First-principles data

SevenNet-0 (machine-learned potential) gives ZrWN (P3m1) a shear modulus (Hill average) of 68.21 GPa, a Young's modulus (Hill average) of 184.1 GPa, an elastic constant C11 of 298.1 GPa, an elastic constant C12 of 146.8 GPa, an elastic constant C13 of 157.2 GPa and an elastic constant C33 of 314.0 GPa.
rev-vdW-DF2 predicts that orthorhombic silicon(IV) selenide ((100) biaxial strain, ε = -0.5%) has an electron effective mass of 0.57 m_e.